Simulation summary

Crystal & Symmetry & Theory & Mean atomic volume [Å³ per atom] \\
\hline
CCa$_2$La$_4$NSn$_2$ & I4/mmm, tetragonal & HSE12s & 26.6 \\
Na2ScInI4Br2 & P-1 & DFT-LDA & 34.0 \\